formula & case & functional & remark & result \\
\hline
amorphous In-Ga-Zn oxide (In:Ga:Zn = 2:1:1) & Ga atom (bonded to 4 O at 1.84 to 1.86 Å), defect-free, quenched sample 3 & r2SCAN meta-GGA & such values missed their lab check; a learned potential made the glass & C_Q (e²qQ/h) of ⁷¹Ga -10.0 MHz; asymmetry parameter η of the electric field gradient tensor 0.83 \\
amorphous Ga-Zn-O with Ga:Zn = 2:1 & Ga atom (bonded to 4 O and 1 H; to 5 O without the defect; 1.83 Å from the defect) at an O vacancy holding two H (charge +2; as one H on metal and a hydroxyl; the missing O was bonded to 3 Ga; nearest metals Ga at 1.6 Å, Ga at 2.0 Å, Ga at 2.3 Å, Zn at 3.1 Å and Ga at 3.2 Å) & LAK on r²SCAN geometries & such values missed their lab check; a learned potential made the glass & C_Q (e²qQ/h) of ⁷¹Ga 21.9 MHz \\
InGaZnO$_4$ in the amorphous state & Ga atom (bonded to 4 O; 3.95 Å from the defect) at interstitial H (charge +1; as a hydroxyl; nearest metals Ga at 2.5 Å, Ga at 2.6 Å, In at 2.6 Å, Ga at 2.9 Å and Zn at 3.1 Å) & HSE06 on r²SCAN geometries & such values missed their lab check; a learned potential made the glass & C_Q (e²qQ/h) of ⁷¹Ga 23.4 MHz \\
amorphous In-Ga-Zn-O (In:Ga:Zn = 1:3:2) & Ga atom (bonded to 4 O; 3.15 Å from the defect) at interstitial H (charge -1; as H on metal; nearest metals In at 1.8 Å, Zn at 2.2 Å, Zn at 2.9 Å, Zn at 2.9 Å and Ga at 3.1 Å) & LAK on r²SCAN geometries & such values missed their lab check; a learned potential made the glass; usually not the lowest form at this charge; includes a lasting rearrangement of the glass & C_Q (e²qQ/h) of ⁷¹Ga 17.4 MHz \\
Ga$_2$O$_3$ in the amorphous state & Ga atom (bonded to 5 O; 2.95 Å from the defect) at interstitial H (charge -1; as a hydroxyl; nearest metals Ga at 2.4 Å, Ga at 2.4 Å, Ga at 2.8 Å, Ga at 3.0 Å and Ga at 3.3 Å) & HSE06 on r²SCAN geometries & such values missed their lab check; a learned potential made the glass; metals trap two of the electrons, and in HSE06 such forms are almost never as stable as charge +1; includes a lasting rearrangement of the glass & C_Q (e²qQ/h) of ⁷¹Ga 21.5 MHz \\
amorphous In-Ga-O with In:Ga = 1:1 & Ga atom (bonded to 4 O; 2.83 Å from the defect) at an O vacancy holding one H (charge +1; as H on metal; the missing O was bonded to 1 In and 2 Ga; nearest metals Ga at 1.8 Å, Ga at 2.2 Å, In at 2.5 Å, Ga at 2.8 Å and In at 3.6 Å) & HSE06 on r²SCAN geometries & such values missed their lab check; a learned potential made the glass & C_Q (e²qQ/h) of ⁷¹Ga 31.1 MHz \\
amorphous Ga-Zn-O with Ga:Zn = 1:1 & Ga atom (bonded to 4 O; 3.88 Å from the defect) at an O vacancy (charge +2; the missing O was bonded to 1 Ga and 3 Zn; nearest metals Ga at 2.5 Å, Zn at 2.6 Å, Zn at 2.7 Å, Zn at 2.8 Å and Ga at 3.6 Å) & HSE06 on r²SCAN geometries & such values missed their lab check; a learned potential made the glass; includes a lasting rearrangement of the glass & C_Q (e²qQ/h) of ⁷¹Ga 19.8 MHz \\
amorphous In-Ga-Zn-O (In:Ga:Zn = 2:2:1) & Ga atom (bonded to 5 O; 4.00 Å from the defect) at interstitial H (charge +1; as a hydroxyl; nearest metals Zn at 2.4 Å, In at 2.4 Å, Zn at 2.6 Å, Ga at 2.7 Å and Zn at 2.9 Å) & HSE06 on r²SCAN geometries & such values missed their lab check; a learned potential made the glass & C_Q (e²qQ/h) of ⁷¹Ga 8.8 MHz \\
amorphous In-Ga-Zn oxide (In:Ga:Zn = 1:4:1) & Ga atom (neighbours O at 1.83, 1.84, 1.87 and 1.90 Å; nearest metal Ga at 2.87 Å; 2.75 Å from the defect) at interstitial H (charge +1; as a hydroxyl; nearest metals Ga at 2.5 Å, In at 2.7 Å, Ga at 2.8 Å, In at 3.1 Å and Ga at 3.2 Å) & LAK on r²SCAN geometries & such values missed their lab check; a learned potential made the glass & C_Q (e²qQ/h) of ⁷¹Ga 17.3 MHz; asymmetry parameter η of the electric field gradient tensor 0.20 \\
amorphous Ga-Zn-O with Ga:Zn = 1:2 & Ga atom (bonded to 4 O; 3.49 Å from the defect) at interstitial H (charge -1; as a hydroxyl; nearest metals Ga at 2.4 Å, Zn at 2.5 Å, Zn at 2.5 Å, Zn at 2.6 Å and Zn at 3.0 Å) & LAK on r²SCAN geometries & such values missed their lab check; a learned potential made the glass; it may ionize in a larger cell; metals trap two of the electrons, and in HSE06 such forms are almost never as stable as charge +1 & C_Q (e²qQ/h) of ⁷¹Ga 24.7 MHz \\
amorphous Ga-Zn-O with Ga:Zn = 5:1 & Ga atom (bonded to 5 O at 1.90 to 1.99 Å) (the higher in coupling of 2 such), non-defective cell, melt-quench realization 2 & r2SCAN meta-GGA & such values missed their lab check; a learned potential made the glass & C_Q (e²qQ/h) of ⁷¹Ga 13.3 MHz; asymmetry parameter η of the electric field gradient tensor 0.43 \\
amorphous In-Ga-O with In:Ga = 1:5 & Ga atom (bonded to 5 O; 3.55 Å from the defect) at interstitial H (charge -1; as a hydroxyl; nearest metals Ga at 2.4 Å, Ga at 2.7 Å, In at 2.7 Å, Ga at 2.9 Å and Ga at 3.6 Å) & HSE06 on r²SCAN geometries & such values missed their lab check; a learned potential made the glass; metals trap two of the electrons, and in HSE06 such forms are almost never as stable as charge +1; includes a lasting rearrangement of the glass & C_Q (e²qQ/h) of ⁷¹Ga -11.0 MHz \\
amorphous In-Ga-Zn-O (In:Ga:Zn = 1:2:1) & Ga atom (bonded to 5 O; 3.20 Å from the defect) at interstitial H (charge -1; as H on metal; nearest metals Zn at 1.6 Å, Ga at 1.8 Å, In at 3.1 Å, Ga at 3.2 Å and Ga at 3.2 Å) & LAK on r²SCAN geometries & such values missed their lab check; a learned potential made the glass; usually not the lowest form at this charge & C_Q (e²qQ/h) of ⁷¹Ga 13.3 MHz \\
amorphous In-Ga-Zn-O (In:Ga:Zn = 1:1:2) & Ga atom (bonded to 4 O at 1.81 to 1.93 Å), non-defective cell, melt-quench realization 3 & HSE06 on r²SCAN geometries & such values missed their lab check; a learned potential made the glass & C_Q (e²qQ/h) of ⁷¹Ga 20.6 MHz \\
amorphous In-Ga-O with In:Ga = 1:2 & Ga atom (bonded to 5 O; to 4 O without the defect; 3.50 Å from the defect) at an O vacancy (charge 0; the missing O was bonded to 2 In and 2 Ga; nearest metals Ga at 1.8 Å, In at 1.8 Å, Ga at 2.2 Å, In at 2.8 Å and Ga at 3.5 Å) & LAK on r²SCAN geometries & such values missed their lab check; a learned potential made the glass; includes a lasting rearrangement of the glass & C_Q (e²qQ/h) of ⁷¹Ga -19.1 MHz \\
amorphous In-Ga-Zn-O (In:Ga:Zn = 4:2:3) & Ga atom (bonded to 4 O; 2.82 Å from the defect) at an O vacancy holding two H (charge +2; as one H on metal and a hydroxyl; the missing O was bonded to 2 In and 2 Ga; nearest metals Ga at 1.8 Å, Ga at 2.2 Å, In at 2.4 Å, In at 2.5 Å and Zn at 3.5 Å) & HSE06 on r²SCAN geometries & such values missed their lab check; a learned potential made the glass; the sign means little, as η is near 1 & C_Q (e²qQ/h) of ⁷¹Ga 8.5 MHz \\
amorphous In-Ga-Zn-O (In:Ga:Zn = 5:1:6) & Ga atom (bonded to 4 O; 3.94 Å from the defect) at an O vacancy (charge +2; the missing O was bonded to 2 In and 1 Ga; nearest metals In at 2.2 Å, Ga at 2.5 Å, Zn at 3.2 Å, Zn at 3.3 Å and In at 3.3 Å) & r2SCAN meta-GGA & such values missed their lab check; a learned potential made the glass; includes a lasting rearrangement of the glass & C_Q (e²qQ/h) of ⁷¹Ga 11.9 MHz; asymmetry parameter η of the electric field gradient tensor 0.80 \\
amorphous In-Ga-Zn-O (In:Ga:Zn = 2:3:1) & Ga atom (bonded to 5 O; 3.52 Å from the defect) at interstitial H (charge +1; as a hydroxyl; nearest metals Ga at 2.4 Å, In at 2.4 Å, Zn at 2.5 Å, Ga at 2.6 Å and Ga at 2.9 Å) & r2SCAN meta-GGA & such values missed their lab check; a learned potential made the glass; the sign means little, as η is near 1 & C_Q (e²qQ/h) of ⁷¹Ga -8.4 MHz; asymmetry parameter η of the electric field gradient tensor 0.94 \\
amorphous In-Ga-Zn oxide (In:Ga:Zn = 3:1:2) & Ga atom (bonded to 4 O; 3.51 Å from the defect) at interstitial H (charge +1; as a hydroxyl; nearest metals Ga at 2.7 Å, In at 2.8 Å, In at 2.8 Å, In at 2.8 Å and Zn at 2.9 Å) & HSE06 on r²SCAN geometries & such values missed their lab check; a learned potential made the glass; includes a lasting rearrangement of the glass & C_Q (e²qQ/h) of ⁷¹Ga 28.1 MHz \\
amorphous In-Ga-Zn-O (In:Ga:Zn = 1:3:6) & Ga atom (bonded to 4 O; 3.54 Å from the defect) at an O vacancy (charge 0; the missing O was bonded to 1 In, 1 Ga and 1 Zn; nearest metals Ga at 1.7 Å, In at 1.8 Å, Zn at 2.5 Å, Zn at 3.3 Å and Zn at 3.5 Å) & HSE06 on r²SCAN geometries & such values missed their lab check; a learned potential made the glass & C_Q (e²qQ/h) of ⁷¹Ga 15.5 MHz \\
amorphous In-Ga-O with In:Ga = 3:1 & Ga atom (bonded to 5 O at 1.90 to 1.98 Å), non-defective cell, melt-quench realization 2 & LAK on r²SCAN geometries & such values missed their lab check; a learned potential made the glass & C_Q (e²qQ/h) of ⁷¹Ga 12.5 MHz \\
amorphous In-Ga-Zn oxide (In:Ga:Zn = 3:2:1) & Ga atom (bonded to 5 O; 3.75 Å from the defect) at interstitial H (charge -1; as a hydroxyl; nearest metals Zn at 2.3 Å, In at 2.5 Å, Ga at 2.6 Å, In at 2.8 Å and In at 3.4 Å) & r2SCAN meta-GGA & such values missed their lab check; a learned potential made the glass; it may ionize in a larger cell; metals trap two of the electrons, and in HSE06 such forms are almost never as stable as charge +1; the sign means little, as η is near 1 & C_Q (e²qQ/h) of ⁷¹Ga 9.6 MHz; asymmetry parameter η of the electric field gradient tensor 0.99 \\